compound & space group & case & theory & remark & result \\
\hline
amorphous In-Ga-Zn oxide (In:Ga:Zn = 1:4:1) & - & O atom (neighbours Ga at 1.84 Å (which has 4 O), Ga at 1.89 Å (5 O), Ga at 2.22 Å (5 O); 3.43 Å from the defect) at an O vacancy (charge 0; the missing O was bonded to 3 Ga; nearest metals Ga at 1.5 Å, Ga at 1.6 Å, Ga at 2.6 Å, Ga at 3.5 Å and Zn at 3.5 Å), 1 eV broadening, energy scale calibrated to ZnO's measured peak & r²SCAN with a full core hole & not checked against measurements; a learned potential made the glass & peak cross-section of the O K-edge absorption (1st of 4 peaks) 0.98 Mb; peak cross-section of the O K-edge absorption (2nd of 4 peaks) 0.85 Mb; peak cross-section of the O K-edge absorption (3rd of 4 peaks) 0.84 Mb; peak cross-section of the O K-edge absorption (4th of 4 peaks) 0.40 Mb \\
zinc-blende GaP & #216 & Zn–Mg defect pair (Zn_Ga–Mg_Ga), charge -1, spin 1/2, about Cs symmetry, nucleus: Ga with 4 P at 2.32 to 2.37 Å, 2.32 Å from the atom with the most spin, mean of 2 alike & DD-PBE0 on HSE06 geometries & probably depends on the cell's size & net spin on the atom (in its Voronoi cell) 0.001 electrons \\